Relaxed structures from a DFT study of AlCl3 adsorbed on Al-terminated γ-TiAl(110) precovered with 17.5 Al per nm²

They can include metastable forms and reference structures, such as a clean host or a free molecule. Learned potentials proposed many of the starting structures, and made any amorphous part.

A slab (Al73Cl3Ti36), relaxed in rev-vdW-DF2 with the first 48 atoms held:
112
Lattice="12.1905 0 0 -4.0635 11.2331 0 0 0 27.5" pbc="T T F"
Al 0 1.404 6
Al 4.064 1.404 6
Al 8.127 1.404 6
Al 0 4.212 6
Al 4.064 4.212 6
Al 8.127 4.212 6
Al 0 7.021 6
Al 4.064 7.021 6
Al 8.127 7.021 6
Al 0 9.829 6
Al 4.064 9.829 6
Al 8.127 9.829 6
Ti 2.032 0 7.404
Ti 6.095 0 7.404
Ti 10.159 0 7.404
Ti 2.032 2.808 7.404
Ti 6.095 2.808 7.404
Ti 10.159 2.808 7.404
Ti -2.032 5.617 7.404
Ti 2.032 5.617 7.404
Ti 6.095 5.617 7.404
Ti -2.032 8.425 7.404
Ti 2.032 8.425 7.404
Ti 6.095 8.425 7.404
Al 0 1.404 8.808
Al 4.064 1.404 8.808
Al 8.127 1.404 8.808
Al 0 4.212 8.808
Al 4.064 4.212 8.808
Al 8.127 4.212 8.808
Al 0 7.021 8.808
Al 4.064 7.021 8.808
Al 8.127 7.021 8.808
Al 0 9.829 8.808
Al 4.064 9.829 8.808
Al 8.127 9.829 8.808
Ti 2.032 0 10.212
Ti 6.095 0 10.212
Ti 10.159 0 10.212
Ti 2.032 2.808 10.212
Ti 6.095 2.808 10.212
Ti 10.159 2.808 10.212
Ti -2.032 5.617 10.212
Ti 2.032 5.617 10.212
Ti 6.095 5.617 10.212
Ti -2.032 8.425 10.212
Ti 2.032 8.425 10.212
Ti 6.095 8.425 10.212
Al -0.004 1.398 11.614
Al 4.063 1.399 11.614
Al 8.133 1.398 11.618
Al -0.001 4.219 11.617
Al 4.063 4.216 11.618
Al 8.132 4.223 11.617
Al 0.004 7.024 11.629
Al 4.062 7.024 11.627
Al 8.121 7.025 11.633
Al 0.004 9.824 11.627
Al 4.066 9.827 11.624
Al 8.122 9.822 11.631
Ti 6.101 0.004 13.012
Ti 2.019 2.8 12.982
Ti 6.109 2.808 12.975
Ti 10.165 2.812 12.992
Ti -2.028 5.627 13.02
Ti 2.039 5.614 13.024
Ti 6.081 5.619 13.026
Ti -2.03 8.425 13.03
Ti 2.044 8.425 13.046
Ti -2.036 11.226 13.002
Ti 6.098 11.23 13.032
Ti 6.073 8.421 13.053
Al -0.001 1.404 14.402
Al 4.058 1.405 14.378
Al 8.137 1.425 14.4
Al 0.002 4.209 14.408
Al 4.062 4.191 14.382
Al 8.141 4.227 14.397
Al 0.017 7.022 14.408
Al 4.063 7.017 14.419
Al 8.122 7.029 14.426
Al 0.003 9.833 14.425
Al 4.06 9.838 14.369
Al 8.126 9.822 14.435
Al 2.025 2.774 15.808
Al 6.102 2.835 15.787
Al 10.172 2.853 15.824
Al -2.036 11.209 15.837
Al 6.074 0.052 15.852
Al 10.176 0.067 15.897
Al -2.019 5.646 15.891
Al 2.043 5.574 15.857
Al 6.112 5.617 15.853
Al -2.023 8.413 15.9
Al 2.069 8.431 15.889
Al 6.06 8.47 15.919
Al 4.107 6.878 17.232
Al 0.017 1.418 17.328
Al 4.052 1.382 17.309
Al 8.13 1.537 17.262
Al 4.07 4.1 17.257
Al 0.002 4.201 17.305
Al 8.134 4.26 17.32
Al 8.131 7.046 17.339
Al -0.021 9.837 17.293
Al 8.146 9.849 17.344
Al 4.008 10.024 17.303
Al 0.189 7.019 17.453
Al 3.439 7.504 19.597
Cl 3.589 9.816 19.622
Cl 1.215 7.113 19.783
Cl 4.371 6.837 21.38

A slab (Al73Cl3Ti36), relaxed in rev-vdW-DF2 with the first 48 atoms held:
112
Lattice="12.1905 0 0 -4.0635 11.2331 0 0 0 27.5" pbc="T T F"
Al 0 1.404 6
Al 4.064 1.404 6
Al 8.127 1.404 6
Al 0 4.212 6
Al 4.064 4.212 6
Al 8.127 4.212 6
Al 0 7.021 6
Al 4.064 7.021 6
Al 8.127 7.021 6
Al 0 9.829 6
Al 4.064 9.829 6
Al 8.127 9.829 6
Ti 2.032 0 7.404
Ti 6.095 0 7.404
Ti 10.159 0 7.404
Ti 2.032 2.808 7.404
Ti 6.095 2.808 7.404
Ti 10.159 2.808 7.404
Ti -2.032 5.617 7.404
Ti 2.032 5.617 7.404
Ti 6.095 5.617 7.404
Ti -2.032 8.425 7.404
Ti 2.032 8.425 7.404
Ti 6.095 8.425 7.404
Al 0 1.404 8.808
Al 4.064 1.404 8.808
Al 8.127 1.404 8.808
Al 0 4.212 8.808
Al 4.064 4.212 8.808
Al 8.127 4.212 8.808
Al 0 7.021 8.808
Al 4.064 7.021 8.808
Al 8.127 7.021 8.808
Al 0 9.829 8.808
Al 4.064 9.829 8.808
Al 8.127 9.829 8.808
Ti 2.032 0 10.212
Ti 6.095 0 10.212
Ti 10.159 0 10.212
Ti 2.032 2.808 10.212
Ti 6.095 2.808 10.212
Ti 10.159 2.808 10.212
Ti -2.032 5.617 10.212
Ti 2.032 5.617 10.212
Ti 6.095 5.617 10.212
Ti -2.032 8.425 10.212
Ti 2.032 8.425 10.212
Ti 6.095 8.425 10.212
Al -0.001 1.401 11.613
Al 4.062 1.395 11.614
Al 8.128 1.398 11.619
Al 0 4.221 11.617
Al 4.061 4.217 11.617
Al 8.128 4.22 11.617
Al 0.008 7.024 11.633
Al 4.064 7.024 11.627
Al 8.124 7.024 11.629
Al 0.003 9.822 11.629
Al 4.064 9.827 11.624
Al 8.123 9.824 11.628
Ti 10.16 0.003 13.017
Ti 2.021 2.803 12.986
Ti 6.095 2.801 12.973
Ti 10.165 2.815 12.989
Ti -2.03 5.626 13.019
Ti 2.046 5.618 13.027
Ti 6.084 5.616 13.023
Ti -2.029 8.425 13.03
Ti 6.083 8.425 13.044
Ti -2.034 11.227 13.003
Ti 2.028 11.229 13.026
Ti 2.053 8.422 13.054
Al 0.004 1.414 14.394
Al 4.057 1.398 14.39
Al 8.13 1.423 14.394
Al -0.004 4.219 14.405
Al 4.058 4.189 14.386
Al 8.125 4.218 14.395
Al 0.01 7.025 14.432
Al 4.06 7.018 14.42
Al 8.113 7.026 14.402
Al 0 9.821 14.433
Al 4.068 9.836 14.367
Al 8.126 9.836 14.429
Al 2.02 2.78 15.816
Al 6.09 2.805 15.785
Al 10.168 2.877 15.82
Al -2.031 11.22 15.84
Al 6.079 0.02 15.894
Al 10.182 0.089 15.855
Al 2.019 5.567 15.859
Al 6.084 5.61 15.853
Al -2.035 5.66 15.889
Al -2.042 8.422 15.902
Al 2.068 8.427 15.918
Al 6.059 8.465 15.883
Al 4.017 6.873 17.236
Al 0.008 1.435 17.323
Al 4.048 1.371 17.321
Al 8.12 1.533 17.255
Al 4.06 4.094 17.261
Al 0 4.212 17.335
Al 8.129 4.258 17.285
Al -0.001 7.015 17.343
Al -0.019 9.816 17.343
Al 8.147 9.876 17.298
Al 4.128 10.019 17.301
Al 7.944 7.066 17.447
Al 4.706 7.506 19.594
Cl 4.543 9.817 19.62
Cl 6.935 7.133 19.775
Cl 3.789 6.836 21.383

A slab (Al73Cl3Ti36), relaxed in rev-vdW-DF2 with the first 48 atoms held:
112
Lattice="12.1905 0 0 -4.0635 11.2331 0 0 0 27.5" pbc="T T F"
Al 0 1.404 6
Al 4.064 1.404 6
Al 8.127 1.404 6
Al 0 4.212 6
Al 4.064 4.212 6
Al 8.127 4.212 6
Al 0 7.021 6
Al 4.064 7.021 6
Al 8.127 7.021 6
Al 0 9.829 6
Al 4.064 9.829 6
Al 8.127 9.829 6
Ti 2.032 0 7.404
Ti 6.095 0 7.404
Ti 10.159 0 7.404
Ti 2.032 2.808 7.404
Ti 6.095 2.808 7.404
Ti 10.159 2.808 7.404
Ti -2.032 5.617 7.404
Ti 2.032 5.617 7.404
Ti 6.095 5.617 7.404
Ti -2.032 8.425 7.404
Ti 2.032 8.425 7.404
Ti 6.095 8.425 7.404
Al 0 1.404 8.808
Al 4.064 1.404 8.808
Al 8.127 1.404 8.808
Al 0 4.212 8.808
Al 4.064 4.212 8.808
Al 8.127 4.212 8.808
Al 0 7.021 8.808
Al 4.064 7.021 8.808
Al 8.127 7.021 8.808
Al 0 9.829 8.808
Al 4.064 9.829 8.808
Al 8.127 9.829 8.808
Ti 2.032 0 10.212
Ti 6.095 0 10.212
Ti 10.159 0 10.212
Ti 2.032 2.808 10.212
Ti 6.095 2.808 10.212
Ti 10.159 2.808 10.212
Ti -2.032 5.617 10.212
Ti 2.032 5.617 10.212
Ti 6.095 5.617 10.212
Ti -2.032 8.425 10.212
Ti 2.032 8.425 10.212
Ti 6.095 8.425 10.212
Al 0.004 1.409 11.628
Al 4.063 1.406 11.624
Al 8.124 1.411 11.629
Al 0.003 4.209 11.629
Al 4.064 4.209 11.627
Al 8.12 4.21 11.633
Al -0.001 7.013 11.617
Al 4.066 7.017 11.617
Al 8.127 7.012 11.617
Al -0.001 9.835 11.619
Al 4.065 9.838 11.614
Al 8.129 9.832 11.613
Ti 6.099 0.004 13.026
Ti 10.161 0.006 13.002
Ti 2.044 2.809 13.044
Ti 10.157 2.809 13.031
Ti 2.043 5.617 13.022
Ti 6.081 5.615 13.027
Ti 10.157 5.607 13.019
Ti -2.038 8.418 12.989
Ti 2.032 8.432 12.973
Ti 6.106 8.431 12.986
Ti -2.033 11.23 13.016
Ti 6.074 2.811 13.055
Al 0.002 1.397 14.429
Al 4.059 1.396 14.367
Al 8.128 1.412 14.433
Al 0.015 4.207 14.403
Al 4.066 4.216 14.42
Al 8.117 4.208 14.432
Al 0.002 7.015 14.395
Al 4.069 7.045 14.386
Al 8.132 7.014 14.404
Al -0.003 9.81 14.394
Al 4.07 9.835 14.39
Al 8.123 9.819 14.393
Al 10.158 0.013 15.84
Al -2.041 8.356 15.819
Al 2.038 8.428 15.785
Al 6.107 8.453 15.816
Al 2.069 2.768 15.884
Al 6.06 2.807 15.918
Al 10.17 2.81 15.904
Al 2.044 5.624 15.853
Al 10.163 5.572 15.889
Al 6.109 5.667 15.859
Al -2.055 11.143 15.854
Al 2.049 11.213 15.893
Al 4.111 4.362 17.235
Al 4.001 1.212 17.299
Al -0.019 1.356 17.298
Al 8.147 1.417 17.344
Al 8.127 4.218 17.344
Al -0.001 6.975 17.284
Al 8.127 7.021 17.335
Al 4.068 7.14 17.261
Al 0.007 9.699 17.255
Al 8.119 9.798 17.322
Al 4.079 9.863 17.321
Al 0.187 4.168 17.447
Cl 3.595 1.415 19.619
Al 3.43 3.727 19.594
Cl 1.2 4.099 19.777
Cl 4.353 4.399 21.38

A slab (Al73Cl3Ti36), relaxed in rev-vdW-DF2 with the first 48 atoms held:
112
Lattice="12.1905 0 0 -4.0635 11.2331 0 0 0 27.5" pbc="T T F"
Al 0 1.404 6
Al 4.064 1.404 6
Al 8.127 1.404 6
Al 0 4.212 6
Al 4.064 4.212 6
Al 8.127 4.212 6
Al 0 7.021 6
Al 4.064 7.021 6
Al 8.127 7.021 6
Al 0 9.829 6
Al 4.064 9.829 6
Al 8.127 9.829 6
Ti 2.032 0 7.404
Ti 6.095 0 7.404
Ti 10.159 0 7.404
Ti 2.032 2.808 7.404
Ti 6.095 2.808 7.404
Ti 10.159 2.808 7.404
Ti -2.032 5.617 7.404
Ti 2.032 5.617 7.404
Ti 6.095 5.617 7.404
Ti -2.032 8.425 7.404
Ti 2.032 8.425 7.404
Ti 6.095 8.425 7.404
Al 0 1.404 8.808
Al 4.064 1.404 8.808
Al 8.127 1.404 8.808
Al 0 4.212 8.808
Al 4.064 4.212 8.808
Al 8.127 4.212 8.808
Al 0 7.021 8.808
Al 4.064 7.021 8.808
Al 8.127 7.021 8.808
Al 0 9.829 8.808
Al 4.064 9.829 8.808
Al 8.127 9.829 8.808
Ti 2.032 0 10.212
Ti 6.095 0 10.212
Ti 10.159 0 10.212
Ti 2.032 2.808 10.212
Ti 6.095 2.808 10.212
Ti 10.159 2.808 10.212
Ti -2.032 5.617 10.212
Ti 2.032 5.617 10.212
Ti 6.095 5.617 10.212
Ti -2.032 8.425 10.212
Ti 2.032 8.425 10.212
Ti 6.095 8.425 10.212
Al 0.002 1.409 11.621
Al 4.063 1.417 11.621
Al 8.125 1.408 11.618
Al -0.001 4.212 11.626
Al 4.061 4.216 11.643
Al 8.126 4.213 11.627
Al -0.001 7.017 11.617
Al 4.065 7.01 11.628
Al 8.126 7.016 11.623
Al 0 9.831 11.61
Al 4.064 9.821 11.611
Al 8.129 9.828 11.616
Ti 2.043 0.009 12.996
Ti 2.015 2.821 13.046
Ti 6.099 2.811 13.036
Ti 10.164 2.803 13.019
Ti -2.03 5.617 13.024
Ti 2 5.613 13.044
Ti 6.108 5.614 13.05
Ti -2.03 8.433 12.996
Ti 2.035 8.419 12.985
Ti 6.096 8.419 13.007
Ti 2.024 11.226 12.99
Ti 6.097 11.225 12.984
Al -0.003 1.396 14.407
Al 4.068 1.417 14.418
Al 8.123 1.379 14.389
Al -0.019 4.222 14.431
Al 4.068 4.223 14.437
Al 8.141 4.203 14.387
Al 0.003 7.034 14.381
Al 4.063 7.007 14.408
Al 8.142 7.029 14.395
Al 0.003 9.838 14.388
Al 4.072 9.813 14.39
Al 8.131 9.833 14.392
Al 2.042 0.034 15.834
Al 6.089 0.011 15.814
Al 10.146 2.746 15.848
Al -2.021 5.626 15.837
Al 2.068 8.449 15.812
Al -2.025 8.472 15.818
Al 6.095 11.165 15.804
Al 2.03 2.813 15.9
Al 6.106 2.81 15.909
Al 1.999 5.635 15.897
Al 6.091 8.37 15.867
Al 6.117 5.61 15.96
Al 8.115 1.306 17.235
Al 0.025 7.156 17.247
Al -0.014 1.35 17.297
Al 4.076 1.417 17.338
Al -0.066 4.175 17.317
Al 4.06 4.217 17.349
Al 8.23 4.167 17.333
Al 4.056 7.017 17.339
Al 4.064 9.795 17.319
Al 8.115 9.828 17.288
Al 0.02 9.888 17.312
Al 8.307 7.056 17.392
Al -1.269 5.115 19.456
Cl -2.424 7.083 19.501
Cl 8.995 3.849 19.618
Cl -0.229 4.979 21.302

A slab (Al73Cl3Ti36), relaxed in rev-vdW-DF2 with the first 48 atoms held:
112
Lattice="12.1905 0 0 -4.0635 11.2331 0 0 0 27.5" pbc="T T F"
Al 0 1.404 6
Al 4.064 1.404 6
Al 8.127 1.404 6
Al 0 4.212 6
Al 4.064 4.212 6
Al 8.127 4.212 6
Al 0 7.021 6
Al 4.064 7.021 6
Al 8.127 7.021 6
Al 0 9.829 6
Al 4.064 9.829 6
Al 8.127 9.829 6
Ti 2.032 0 7.404
Ti 6.095 0 7.404
Ti 10.159 0 7.404
Ti 2.032 2.808 7.404
Ti 6.095 2.808 7.404
Ti 10.159 2.808 7.404
Ti -2.032 5.617 7.404
Ti 2.032 5.617 7.404
Ti 6.095 5.617 7.404
Ti -2.032 8.425 7.404
Ti 2.032 8.425 7.404
Ti 6.095 8.425 7.404
Al 0 1.404 8.808
Al 4.064 1.404 8.808
Al 8.127 1.404 8.808
Al 0 4.212 8.808
Al 4.064 4.212 8.808
Al 8.127 4.212 8.808
Al 0 7.021 8.808
Al 4.064 7.021 8.808
Al 8.127 7.021 8.808
Al 0 9.829 8.808
Al 4.064 9.829 8.808
Al 8.127 9.829 8.808
Ti 2.032 0 10.212
Ti 6.095 0 10.212
Ti 10.159 0 10.212
Ti 2.032 2.808 10.212
Ti 6.095 2.808 10.212
Ti 10.159 2.808 10.212
Ti -2.032 5.617 10.212
Ti 2.032 5.617 10.212
Ti 6.095 5.617 10.212
Ti -2.032 8.425 10.212
Ti 2.032 8.425 10.212
Ti 6.095 8.425 10.212
Al -0.001 1.401 11.613
Al 4.062 1.395 11.614
Al 8.128 1.398 11.618
Al 0 4.221 11.617
Al 4.061 4.217 11.617
Al 8.128 4.22 11.617
Al 0.008 7.023 11.634
Al 4.063 7.024 11.627
Al 8.124 7.024 11.628
Al 0.003 9.822 11.629
Al 4.063 9.827 11.624
Al 8.124 9.823 11.628
Ti 10.16 0.003 13.016
Ti 2.021 2.803 12.986
Ti 6.095 2.801 12.973
Ti 10.165 2.814 12.989
Ti -2.03 5.626 13.019
Ti 2.046 5.617 13.028
Ti 6.084 5.615 13.022
Ti -2.03 8.424 13.031
Ti 6.083 8.424 13.044
Ti -2.034 11.227 13.002
Ti 2.028 11.229 13.026
Ti 2.053 8.422 13.055
Al 0.004 1.414 14.393
Al 4.057 1.398 14.39
Al 8.13 1.422 14.394
Al -0.005 4.218 14.404
Al 4.058 4.188 14.386
Al 8.125 4.218 14.396
Al 0.01 7.025 14.432
Al 4.062 7.017 14.42
Al 8.113 7.026 14.403
Al -0.001 9.821 14.433
Al 4.068 9.837 14.366
Al 8.126 9.836 14.428
Al 2.019 2.78 15.817
Al 6.089 2.804 15.785
Al 10.168 2.877 15.819
Al -2.031 11.219 15.838
Al 6.077 0.019 15.893
Al 10.182 0.089 15.854
Al 2.018 5.566 15.86
Al 6.084 5.608 15.853
Al -2.035 5.659 15.89
Al -2.043 8.422 15.904
Al 2.067 8.426 15.919
Al 6.059 8.464 15.884
Al 4.018 6.87 17.235
Al 0.008 1.434 17.322
Al 4.048 1.37 17.321
Al 8.12 1.533 17.255
Al 4.059 4.093 17.261
Al -0.001 4.212 17.335
Al 8.129 4.257 17.284
Al 0 7.013 17.344
Al -0.021 9.816 17.343
Al 8.146 9.877 17.296
Al 4.126 10.02 17.298
Al 7.942 7.064 17.445
Al 4.7 7.506 19.592
Cl 4.533 9.817 19.619
Cl 6.93 7.138 19.776
Cl 3.783 6.832 21.381
